First-principles data

formula & symmetry & case & functional & remark & result \\
\hline
tin diffusion along the (10$\bar{1}$2)[1$\bar{2}$10] symmetric tilt grain boundary in hexagonal close-packed ruthenium & - & - & RPBE & the same calculation in r2SCAN missed its lab check & migration barrier of the pair of substitutional Sn and a vacancy on Ru sites (along [1-210]) 2.50 eV; migration barrier of the pair of substitutional Sn and a vacancy on Ru sites (along [10-1-1]) 3.03 eV \\
EtSH adsorbed on Ge(110), with one H on each top Ge atom & - & coverage 0.74 per nm², intact & rev-vdW-DF2//r2SCAN+rVV10 & not checked against measurements & adsorption energy (negative if bound) -0.27 eV \\
intermediate of the gas-phase silylation Ta(N(CH3)2)5 + SiH2Cl2 → Ta(N(CH3)2)4(SiHCl2) + HN(CH3)2 & - & singlet electronic state, Ta still bonded to N and H newly bonded to N, no other reacting bonds present & ωB97M-V//ωB97X-D3(BJ) & not checked against measurements & enthalpy at 298 K relative to the separated reactants 39.5 kJ/mol \\
amorphous gallium-zinc oxide (5:1 Ga:Zn) & - & O atom (neighbours Ga at 1.81 Å (which has 4 O), Ga at 1.83 Å (4 O), Zn at 2.08 Å (5 O); 2.68 Å from the defect) at an O vacancy (charge 0; the missing O was bonded to 3 Ga; nearest metals Ga at 1.6 Å, Ga at 1.7 Å, Ga at 2.3 Å, Ga at 3.2 Å and Ga at 3.3 Å) & HSE06 ΔSCF on r2SCAN geometries & not checked against measurements; a learned potential made the glass; includes a lasting rearrangement of the glass & core-level O 1s binding-energy shift (relative to its element's mean in the defect-free film) -0.26 eV \\
4H-carborundum & - & complex formed by scandium on the silicon site and vanadium on the silicon site, most favourable atomic arrangement for each defect charge & r²SCAN & not checked against measurements & lowest principal value of the elastic dipole (positive if it expands the crystal) (charge -1, Fermi level at the valence band top) 16.7 eV; middle principal value of the elastic dipole (positive if it expands the crystal) (charge -1, Fermi level at the valence band top) 18.2 eV; highest principal value of the elastic dipole (positive if it expands the crystal) (charge -1, Fermi level at the valence band top) 22.5 eV \\
gas-phase reaction Rh(OAc)3 + H2 → RhH(OAc)2 + AcOH & - & - & PBE0-D3(BJ) & not checked against measurements; oxidative addition wasn't searched & activation entropy at 298 K and 1 bar (one step, from separated reactants) -88 J/(mol K) \\
interstitial H atom near the interface of Al$_{0.5}$Ga$_{0.5}$N strained in-plane to GaN(0001) & - & 0.1 Å into the Al0.5Ga0.5N from interface 2, the N face, (000-1), of GaN against Al0.5Ga0.5N, bonded to 1 Ga + 1 N at charge +1, bonded to 2 Al + 1 Ga at charge -1 & HSE & one site in one model & net spin moment (charge state -1) 0.00 μB; length of the H atom's shortest bond, to Al (charge state -1) 1.771 Å; intrinsic atomic orbital (IAO) charge of the H atom (charge state -1) -0.29 e \\
bond-breaking step that turns adsorbed CHOH into adsorbed HCO plus hydrogen adatom on Hf/N-terminated HfN(100) & - & - & rev-vdW-DF2 & this method missed its lab check & activation barrier from the adsorbed reactant 0.59 eV \\
amorphous In-Zn oxide (In:Zn = 1:1) & - & O atom (bonded to 2 In and 2 Zn at 1.97 to 2.31 Å), defect-free, quenched sample 5 & HSE06 on r2SCAN geometries & such values missed their lab check; a learned potential made the glass; the sign means little, as η is near 1 & quadrupole coupling C_Q of ¹⁷O 2.72 MHz \\
aqueous species Sn(C$_{3}$H$_{2}$O$_{4}$)(OH)⁻ & - & distorted trigonal pyramidal, singlet, ligand bound by 2 carboxyl O; ligand, in any protonation state: malonate & ωB97M-V/SMD//B3LYP-D4 with no outer waters & - & intrinsic atomic orbital charge on Sn 1.10 e; intrinsic atomic orbital charge on the malonate ligand -1.49 e; intrinsic atomic orbital charge on the hydroxide ligand -0.62 e; intrinsic atomic orbital charge on the most positive H 0.380 e \\
amorphous In-Ga oxide (In:Ga = 2:1) & - & O atom (bonded to 2 In and 2 Ga; to 1 In and 2 Ga without the defect; 3.17 Å from the defect) at an O vacancy holding two H (charge +2; as one H on metal and a hydroxyl; the missing O was bonded to 2 In and 2 Ga; nearest metals Ga at 1.8 Å, Ga at 1.9 Å, In at 2.7 Å, In at 3.2 Å and Ga at 3.5 Å) & r²SCAN & not checked against measurements; a learned potential made the glass; includes a lasting rearrangement of the glass; without the cell's charged background, about 0.2 eV higher per unit of positive charge; with the core hole its sign may differ & initial-state O 1s binding-energy shift (relative to its element's mean in the defect-free film) 0.41 eV; initial-state O 1s binding-energy shift (relative to the same atom without the defect) 0.07 eV \\
boron nitride & F$\bar{4}$3m & Na$_\text{B}$ defect, q = +1, spin state 2S = 3 & HSE06 (partly with r2SCAN force constants) + T-matrix & not checked against measurements; the defect's scattering is probably a little low; a charged defect's resonance can depend on the cell's size; leaves out scattering by the defect's spin or reorientation; from a small supercell, whose images affect the defect strongly & lowest resonant phonon-scattering frequency (sharp or broad, from the scattering phase shifts) 4.9 THz \\
Sn–O bond cleavage in SnF$_{3}$-OSn(OH)$_{3}$ (a cluster model of SnO$_{2}$) by F⁻ in aqueous solution & - & with 3 extra explicit water molecules and 1 M etchant, route where the new group first attaches to the metal & ωB97M-V/SMD//B3LYP-D4 & this method missed its lab check; rough, as its top isn't a saddle; the metal has fewer neighbors than in many solids, so may react far more easily than its film; the metal may hold too few waters; ωB97M-V's barriers on metals are below measured ones; forms with a further bridge, which can be much lower, were left out & Gibbs energy barrier at 25 °C (largest rise from the reactants or any minimum reached first) 79.5 kJ/mol; log10 of the Eyring rate per bond in s⁻¹ (25 °C, 1 mol/L of etchant) -1.1 \\
wurtzite aluminium nitride & P6$_{3}$mc & nearest-neighbor Ga$_\text{Al}$–Zn$_\text{Al}$ pair, charge +1, spin 1, about Cs symmetry, nucleus: Al with 4 N at 1.87 to 1.91 Å, 1.91 Å from the atom with the most spin & r2SCAN on HSE06 geometries & the isotropic part lacks core polarization & isotropic ²⁷Al hyperfine coupling a -9.54 MHz; axial ²⁷Al hyperfine coupling b (A∥ = a + 2b) 0.51 MHz \\
detachment of the CCHCHCHCH ring from Mo(cyclo[CCHCHCHCH])* on Mo(110), with both the ring and Mo remaining adsorbed & - & - & harmonic transition-state theory on rev-vdW-DF2 & this method missed its lab check on barriers; an adsorbate's ring lies on the surface, and has nearly left its metal; the saddle has no imaginary mode on a rigid slab & log10 of the forward rate constant in s⁻¹ (200 °C) 10.1; log10 of the forward rate constant in s⁻¹ (300 °C) 10.5; log10 of the forward rate constant in s⁻¹ (400 °C) 10.7 \\
α-cristobalite SiO$_{2}$(101) with a surface NH$_{2}$ density of 4.9 nm⁻² & - & etch step (*O)2Si(OH)2 + H2O(g) + H2O(g) → (*O)Si(OH)3 + *OH + H2O(g) (H2O breaking the Si-O back bond, with a second H2O as the proton's relay; once the site has reacted with 1 H2O), lateral cell size: 1.63 nm² & RPBE//r2SCAN+rVV10 & not checked against measurements; a better way to the gas may need less; the surface is metastable, as it has a lower form & desorption energy of the gaseous product 0.34 eV \\